DFT results

- amorphous phase of InGaZnO4 (270 K/ps quench), In atom (neighbours O at 2.06, 2.06 and 2.11 Å; H at 2.32 Å; nearest metal Ga at 2.72 Å; 2.11 Å from the defect) with the most spin in its sphere at an O vacancy holding one H (charge 0; as H on metal; the missing O was bonded to 2 In and 1 Ga; nearest metals In at 2.0 Å, In at 2.1 Å, Ga at 2.2 Å, Ga at 3.4 Å and In at 3.5 Å): LAK on r²SCAN geometries (remark: a learned potential made the glass; the structure isn't a minimum in HSE06; this form is never the stable one in HSE06) spin-up minus spin-down s-electron count in the atomic PAW sphere 0.102 electrons, spin-up minus spin-down p occupancy of the atom's PAW sphere 0.092 electrons, d-orbital spin population in the atom's PAW sphere 0.003 electrons
- amorphous InGaZnO_x (In/Ga/Zn molar ratio 5/1/6), Ga atom (neighbours O at 1.85, 1.87 and 1.90 Å; nearest metal Zn at 2.78 Å; 1.83 Å from the defect) with the most spin in its sphere at an O vacancy holding one H (charge 0; as H on metal; the missing O was bonded to 1 In, 1 Ga and 1 Zn; nearest metals Zn at 1.7 Å, Ga at 1.8 Å, In at 2.3 Å, Zn at 3.4 Å and Zn at 3.5 Å): HSE06 on r²SCAN geometries (remark: a learned potential made the glass; it may ionize in a larger cell; this form is never the stable one in HSE06) spin-up minus spin-down s-electron count in the atomic PAW sphere 0.097 electrons, spin-up minus spin-down p occupancy of the atom's PAW sphere 0.109 electrons, d-orbital spin population in the atom's PAW sphere 0.010 electrons
- amorphous InGaZnO_x (In/Ga/Zn molar ratio 2/3/1), Zn atom (neighbours O at 1.99, 2.00, 2.04, 2.13 and 2.25 Å; nearest metal Ga at 2.66 Å; 4.32 Å from the defect) at an O vacancy holding one H (charge 0; as H on metal; the missing O was bonded to 1 In, 2 Ga and 1 Zn; nearest metals Ga at 1.8 Å, Ga at 2.2 Å, In at 2.4 Å, Zn at 2.9 Å and Ga at 3.6 Å): LAK on r²SCAN geometries (remark: a learned potential made the glass; it may ionize in a larger cell; this form is never the stable one in HSE06) spin-up minus spin-down s-electron count in the atomic PAW sphere 0.015 electrons, spin-up minus spin-down p occupancy of the atom's PAW sphere 0.015 electrons, d-orbital spin population in the atom's PAW sphere 0.014 electrons
- amorphous In-Zn-O with In:Zn = 1:5, Zn atom (neighbours O at 1.87 and 1.98 Å; H at 1.75 Å; nearest metal Zn at 2.47 Å; 1.65 Å from the defect) at an O vacancy holding one H (charge 0; as H on metal; the missing O was bonded to 1 In and 3 Zn; nearest metals Zn at 1.7 Å, Zn at 2.0 Å, Zn at 2.2 Å, In at 2.7 Å and Zn at 3.2 Å): LAK on r²SCAN geometries (remark: a learned potential made the glass) spin-up minus spin-down s-electron count in the atomic PAW sphere 0.030 electrons, spin-up minus spin-down p occupancy of the atom's PAW sphere 0.060 electrons, d-orbital spin population in the atom's PAW sphere 0.015 electrons
- amorphous Ga-Zn-O with Ga:Zn = 2:1, H atom (neighbours Ga at 1.72 Å (which has 3 O), Ga at 1.74 Å (4 O); nearest O at 2.69 and 2.82 Å) at an O vacancy holding one H (charge 0; as H on metal; the missing O was bonded to 2 Ga and 1 Zn; nearest metals Ga at 1.8 Å, Ga at 1.9 Å, Zn at 3.3 Å, Ga at 3.3 Å and Ga at 3.3 Å): HSE06 on r²SCAN geometries (remark: a learned potential made the glass; the structure isn't a minimum in HSE06; it may ionize in a larger cell; this form is never the stable one in HSE06) spin-up minus spin-down s-electron count in the atomic PAW sphere 0.002 electrons
- amorphous Ga-Zn-O with Ga:Zn = 1:5, Ga atom (neighbours O at 1.82, 1.86 and 1.93 Å; nearest metal Zn at 2.57 Å; 1.89 Å from the defect) with the most spin in its sphere at an O vacancy holding one H (charge 0; as H on metal; the missing O was bonded to 1 Ga and 2 Zn; nearest metals Zn at 1.6 Å, Ga at 1.9 Å, Zn at 1.9 Å, Zn at 3.1 Å and Zn at 3.5 Å): r²SCAN (remark: a learned potential made the glass; it may ionize in a larger cell; this form is never the stable one in HSE06) spin-up minus spin-down s-electron count in the atomic PAW sphere 0.106 electrons, spin-up minus spin-down p occupancy of the atom's PAW sphere 0.114 electrons, d-orbital spin population in the atom's PAW sphere 0.013 electrons
- amorphous InGaZnO_x (In/Ga/Zn molar ratio 1/2/1), O atom (neighbours Zn at 1.91 Å (which has 4 O), Zn at 1.92 Å (4 O), Zn at 1.94 Å (3 O); 2.69 Å from the defect) at an O vacancy with one H 3.4 Å away (charge 0; as H on metal; the missing O was bonded to 1 In, 2 Ga and 1 Zn; the metals nearest to the vacant site are In at 1.8 Å, Zn at 2.0 Å, Ga at 2.5 Å, Ga at 3.2 Å and Ga at 3.3 Å): r²SCAN (remark: a learned potential made the glass; this form is never the stable one in HSE06) spin-up minus spin-down s-electron count in the atomic PAW sphere 0.006 electrons, spin-up minus spin-down p occupancy of the atom's PAW sphere 0.062 electrons
- amorphous In-Ga-O with In:Ga = 1:5, Ga atom (neighbours O at 1.84, 1.85, 1.87 and 1.87 Å; nearest metal Ga at 3.04 Å; 4.63 Å from the defect) at an O vacancy (charge +1; the missing O was bonded to 1 In and 2 Ga; nearest metals In at 2.1 Å, Ga at 2.2 Å, Ga at 2.4 Å, Ga at 2.8 Å and Ga at 2.8 Å): r²SCAN (remark: a learned potential made the glass; this form is never the stable one in HSE06) spin-up minus spin-down s-electron count in the atomic PAW sphere 0.005 electrons, spin-up minus spin-down p occupancy of the atom's PAW sphere 0.004 electrons, d-orbital spin population in the atom's PAW sphere 0.001 electrons
- amorphous In-Ga-Zn oxide (In:Ga:Zn = 1:3:6), Zn atom (neighbours O at 1.83 and 1.87 Å; nearest metal Ga at 2.62 Å; 2.04 Å from the defect) at an O vacancy holding one H (charge 0; as H on metal; the missing O was bonded to 2 Ga and 2 Zn; nearest metals Zn at 2.0 Å, Zn at 2.1 Å, Ga at 2.1 Å, Ga at 2.3 Å and Zn at 3.1 Å): r²SCAN (remark: a learned potential made the glass; this form is never the stable one in HSE06) spin-up minus spin-down s-electron count in the atomic PAW sphere 0.037 electrons, spin-up minus spin-down p occupancy of the atom's PAW sphere 0.060 electrons, d-orbital spin population in the atom's PAW sphere 0.028 electrons